Cs2AgBiBr6 (Fm-3m), -1.5% uniaxial strain along [111]
functional: PET-MAD-S 1.6 (machine-learned potential)
E(ε) − E(0): 0.589 meV atom⁻¹
uniaxial normal stress (compression negative): -0.340 GPa

Hf2P3I3 (Pm), -2% biaxial strain in the (001) plane
functional: PBE+D3(BJ)
E(ε) − E(0): 5.593 meV atom⁻¹
mean in-plane normal stress in the tension-positive convention: -1.568 GPa

A15 Mo3Al (Pm-3n), +2.4% biaxial strain in the (001) plane
functional: EAM (force field)
E(ε) − E(0): 24.45 meV atom⁻¹
mean in-plane normal stress in the tension-positive convention: 9.747 GPa

MgCr₄O₈ (F-43m), -0.5% biaxial strain in the (001) plane
functional: PET-OMat-S (machine-learned potential)
E(ε) − E(0): 0.231 meV atom⁻¹
mean in-plane normal stress in the tension-positive convention: -0.647 GPa

YSeH (P-6m2), +0.5% biaxial strain in the (0001) plane
functional: PET-OMat-S (machine-learned potential)
E(ε) − E(0): 0.551 meV atom⁻¹
mean in-plane normal stress in the tension-positive convention: 1.061 GPa

YSc₄N₅ (C2/m), -4.5% biaxial strain in the (010) plane, other dimensions held
functional: PET-OMAD-S (machine-learned potential)
E(ε) − E(0): 78.62 meV atom⁻¹
mean in-plane normal stress in the tension-positive convention: -26.16 GPa

TiNiSi₂ (P4/mmm), +2% biaxial strain in the (001) plane, other dimensions held
functional: PET-OMat-S (machine-learned potential)
E(ε) − E(0): 9.940 meV atom⁻¹
mean in-plane normal stress in the tension-positive convention: 5.900 GPa

CoNiCu2 (P3m1), -2.4% biaxial strain in the (0001) plane
functional: EAM (force field)
E(ε) − E(0): 15.14 meV atom⁻¹
mean in-plane normal stress in the tension-positive convention: -9.362 GPa

Ga₂AlSb₃ (I-4m2), +2.25% shear strain between [110] and [001]
functional: optB88-vdW
E(ε) − E(0): 1.542 meV atom⁻¹
shear stress: 0.744 GPa

ZrTi2NbSi8 (Pm), -1% uniaxial strain along [100]
functional: PET-OMAD-S (machine-learned potential)
E(ε) − E(0): 0.797 meV atom⁻¹
uniaxial normal stress (compression negative): -1.736 GPa

GeScSb₃S₇ (P3m1), -2% uniaxial strain along [0001]
functional: rVV10
E(ε) − E(0): 1.443 meV atom⁻¹
uniaxial normal stress (compression negative): -0.970 GPa

ThTi₂O₆ (C2/c), +0.5% uniaxial strain along [010]
functional: r2SCAN meta-GGA
E(ε) − E(0): 0.168 meV atom⁻¹
uniaxial normal stress (compression negative): 0.889 GPa

orthorhombic SrZrO₃ (Pnma), -3% uniaxial strain along [010], other dimensions held
functional: DFT (PBEsol)
E(ε) − E(0): 11.79 meV atom⁻¹
uniaxial normal stress (compression negative): -9.333 GPa

SiO₂ (C222₁), -1% biaxial strain in the (001) plane
functional: DFT (PBE)
E(ε) − E(0): 0.633 meV atom⁻¹
mean in-plane normal stress in the tension-positive convention: -0.681 GPa

Ti₄CN₃ (Pm-3m), -0.5% uniaxial strain along [110]
functional: GFN1-xTB (tight binding)
E(ε) − E(0): 0.136 meV atom⁻¹
uniaxial normal stress (compression negative): -1.521 GPa

NiCoPt₂ (Cmmm), +1% biaxial strain in the (010) plane
functional: MACE-MPA-0 (machine-learned potential)
E(ε) − E(0): 2.139 meV atom⁻¹
mean in-plane normal stress in the tension-positive convention: 2.501 GPa